DFT results

Tl2UO2F4 [C2/m] by r2SCAN+rVV10 => electrons per atom (filled shells, Tl 6s) 1.8, band centre from the valence band top (filled shells, Tl 6s) -1.96 eV, electrons per atom (filled shells, Tl 6p) 0.4, band centre from the valence band top (filled shells, Tl 6p) -3.39 eV, electrons per atom (filled shells, U 6d) 1.6, band centre from the valence band top (filled shells, U 6d) -3.70 eV
C6H5N2O6Rb [P21/c] by r2SCAN+rVV10 => electrons per atom (filled shells, Rb 4p) 6.0, band centre from the valence band top (filled shells, Rb 4p) -8.60 eV, electrons per atom (filled shells, C 2p) 2.7, band centre from the valence band top (filled shells, C 2p) -5.12 eV, electrons per atom (filled shells, O 2p) 4.6, band centre from the valence band top (filled shells, O 2p) -3.50 eV
orthorhombic VCo6Ga5 [Cmmm] by r2SCAN meta-GGA => electrons per atom (filled shells, Ga 4p) 2.5, band centre from the Fermi level (filled shells, Ga 4p) -4.60 eV
tetragonal Zr3Pt12Ga [P4/mmm] by r2SCAN meta-GGA => electrons per atom (filled shells, Zr 4d) 2.9, band centre from the Fermi level (filled shells, Zr 4d) -3.92 eV, electrons per atom (filled shells, Pt 5d) 9.0, band centre from the Fermi level (filled shells, Pt 5d) -3.67 eV, electrons per atom (filled shells, Ga 4s) 1.3, band centre from the Fermi level (filled shells, Ga 4s) -6.93 eV
Ca3RhAg [Fmmm] by r2SCAN meta-GGA => electrons per atom (filled shells, Rh 4d) 9.0, band centre from the Fermi level (filled shells, Rh 4d) -1.84 eV, electrons per atom (filled shells, Ag 4d) 9.9, band centre from the Fermi level (filled shells, Ag 4d) -4.84 eV
orthorhombic PbBi2Fe2TiO9 [Cmm2] by r2SCAN+U => electrons per atom (filled shells, Bi 6p) 1.3, band centre from the valence band top (filled shells, Bi 6p) -3.76 eV, electrons per atom (filled shells, Fe 3d) 5.7, band centre from the valence band top (filled shells, Fe 3d) -5.51 eV, electrons per atom (filled shells, Ti 3d) 1.9, band centre from the valence band top (filled shells, Ti 3d) -3.30 eV
tetragonal SrAuF4 [I4/mcm] by r2SCAN meta-GGA => electrons per atom (filled shells, Au 5d) 9.1, band centre from the valence band top (filled shells, Au 5d) -2.58 eV, electrons per atom (filled shells, F 2p) 5.7, band centre from the valence band top (filled shells, F 2p) -4.00 eV
orthorhombic TaVMo3 [Cmcm] by r2SCAN meta-GGA => electrons per atom (filled shells, Ta 5d) 4.0, band centre from the Fermi level (filled shells, Ta 5d) -2.29 eV, electrons per atom (filled shells, V 3d) 3.8, band centre from the Fermi level (filled shells, V 3d) -1.65 eV, electrons per atom (filled shells, Mo 4d) 5.3, band centre from the Fermi level (filled shells, Mo 4d) -2.30 eV